Simulation summary

Crystal, Symmetry, Method, Shear modulus [GPa], Young modulus [GPa]
Mg15ZrSi16O48, Cmm2, r2SCAN, 117, 297
Ti3VO8, C222, r2SCAN+U+rVV10, 52, 139